DFT results

Rh$_{8}$Cu (I4/mmm), (1 1 0) surface, 11.3 Å thin film
functional: BEEF-vdW
DOS within ~0.2 eV of E$_{F}$: 1.732 states/eV per atom

MoCo5 (P-62m), (10-10) surface, 3.8 Å film
functional: LDA
remark: doubtful: it includes the strain energy of another functional's geometry
E$_{surf}$: 3.79 J m-2

Mg$_{8}$Ga$_{2}$SnPb (I4/mmm)
functional: r²SCAN
bulk modulus K: 45 GPa

Sc$_{2}$SbTe (R3m), neutral scandium monovacancy (site 1 of 2), calculated in a cell of 28 atoms
functional: TASK
DOS within ~0.4 eV of E$_{F}$: 0.421 states/eV per atom

Cd$_{3}$Zn$_{3}$Te$_{2}$S$_{2}$Se$_{2}$ (Cm)
functional: PBEsol
G$_{VRH}$: 20.35 GPa
Young's modulus (Voigt–Reuss–Hill average): 54.28 GPa
mixing energy relative to Cd$_{3}$Zn$_{3}$S$_{4}$Se$_{2}$ and Cd$_{3}$Zn$_{3}$Te$_{4}$Se$_{2}$ in the Cm structure: 19.92 meV/atom
Hill-averaged Poisson ratio: 0.334
aggregate compressional wave velocity V$_{P}$: 3.878 km s⁻¹
polycrystalline transverse sound velocity: 1.936 km s⁻¹

TaMo$_{3}$Si$_{2}$Ge$_{6}$ (Pm), tungsten-for-molybdenum substitution (next to 5 Ge and 4 Si), on 1 of 6 sublattice sites
functional: r2SCAN+SOC
DOS within ~0.4 eV of E$_{F}$: 0.209 states/eV per atom

KBr$_{3}$ (P$\bar{1}$), (1 1 0) surface, 10.9 Å thin film
functional: mTASK
conduction band minimum below the vacuum level: 4.22 eV

ordered Ta$_{5}$Ge$_{2.5}$Si$_{0.5}$ (F222)
functional: r2SCAN-L
DOS within ~0.4 eV of E$_{F}$: 0.376 states/eV per atom